DFT results

DFT (r2SCAN) run on a-(SiO2)0.74(Al2O3)0.156(TiO2)0.104 (remark: a learned potential made the glass) finished: static dielectric constant = 5.083
DFT (r2SCAN) run on amorphous Hf50Al26Zr15La9 oxynitride with 31% N (remark: a learned potential made the glass) finished: static dielectric constant = 20.278
DFT (r2SCAN) run on a-As5Se95 (remark: a learned potential made the glass) finished: static dielectric constant = 7.951
DFT (r2SCAN) run on amorphous Ge35Sb14Se51 (remark: a learned potential made the glass) finished: static dielectric constant = 18.374
DFT (r2SCAN) run on amorphous Si94Ca6 oxynitride with 80% N (remark: a learned potential made the glass) finished: static dielectric constant = 8.183
DFT (r2SCAN) run on a-Si17Se83 (remark: a learned potential made the glass) finished: static dielectric constant = 6.543
DFT (r2SCAN) run on a-In8Se80S12 (remark: a learned potential made the glass) finished: static dielectric constant = 10.023
DFT (r2SCAN) run on a-(HfO2)0.829(TiO2)0.135(Ta2O5)0.036 (remark: a learned potential made the glass) finished: static dielectric constant = 19.837
DFT (r2SCAN) run on a-(Y2O3)0.449(MgO)0.551 (remark: a learned potential made the glass) finished: static dielectric constant = 15.939
DFT (r2SCAN) run on a-(ZnO)0.824(In2O3)0.07(WO3)0.107 (remark: a learned potential made the glass) finished: static dielectric constant = 14.833
DFT (r2SCAN) run on a-(HfO2)0.611(Ta2O5)0.201(Al2O3)0.153(Sc2O3)0.035 (remark: a learned potential made the glass) finished: static dielectric constant = 17.353
DFT (r2SCAN) run on a-Si0.58Al0.24Zr0.18O0.882N0.665 (remark: a learned potential made the glass) finished: static dielectric constant = 9.609
DFT (r2SCAN) run on a-Hf16.67Si16.67O66.67 (at.%) (remark: a learned potential made the glass) finished: static dielectric constant = 9.19, ε_∞ = 3.09
DFT (r2SCAN) run on a-(SiO2)0.5(GeO2)0.33(MgO)0.17 (remark: a learned potential made the glass) finished: static dielectric constant = 5.781
DFT (r2SCAN) run on a-(Ga2O3)0.328(In2O3)0.198(ZnO)0.275(SnO2)0.198 (remark: a learned potential made the glass) finished: static dielectric constant = 14.252
DFT (r2SCAN) run on a-(SiO2)0.795(La2O3)0.205 (remark: a learned potential made the glass) finished: static dielectric constant = 9.753
DFT (r2SCAN) run on a-(In2O3)0.587(HfO2)0.413 (remark: a learned potential made the glass) finished: static dielectric constant = 18.237
DFT (r2SCAN) run on a-Ge21As22Se51S6 (remark: a learned potential made the glass) finished: static dielectric constant = 11.813
DFT (r2SCAN) run on a-(TiO2)0.582(La2O3)0.212(HfO2)0.206 (remark: a learned potential made the glass) finished: static dielectric constant = 25.483